Computed values

Calculations on Sn$_{2}$NiCu$_{2}$Ag$_{3}$ in Amm2 (-2.25% biaxial strain in the (010) plane) with DFT-PBEsol yield a largest Cu–ligand distance in the first coordination shell of 3.217 Å and a lattice strain Δd/d$_{0}$ of the (010) planes of 3.387 %.
Calculations on CuRh in Cmmm (at 3 GPa) with DFT-r2SCAN yield a largest Cu–ligand distance in the first coordination shell of 2.680 Å and a relative volume change of -1.400 %.
With DFT-PBEsol, we obtain for SnCuAg$_{2}$ in Pmm2 (-1% uniaxial strain along [010]) a largest Cu–ligand distance in the first coordination shell of 2.933 Å and an average transverse strain of 0.363 %.
Calculations on Cu$_{3}$CSe in Amm2 with DFT-PBE yield a largest Cu–ligand distance in the first coordination shell of 2.061 Å.
Calculations on Cu$_{3}$PS$_{4}$ (copper thiophosphate) in Pm (+1.6% biaxial strain in the (001) plane) with DFT-r2SCAN yield a largest Cu–ligand distance in the first coordination shell of 2.384 Å and a lattice strain Δd/d$_{0}$ of the (001) planes of -1.305 %.
Calculations on CuO$_{2}$ (copper peroxide) in Cmcm (at 5 GPa) with r2SCAN+D3(BJ) yield a largest Cu–ligand distance in the first coordination shell of 2.022 Å and a relative volume change of -3.099 %.
With DFT-PBEsol, we obtain for GaCuPCl in I2$_{1}$2$_{1}$2$_{1}$ a largest Cu–ligand distance in the first coordination shell of 2.200 Å.
Calculations on AuCuSn8 in C222 (-1.2% biaxial strain in the (100) plane) with DFT-PBE yield a largest Cu–ligand distance in the first coordination shell of 2.828 Å and a lattice strain Δd/d$_{0}$ of the (100) planes of 0.915 %.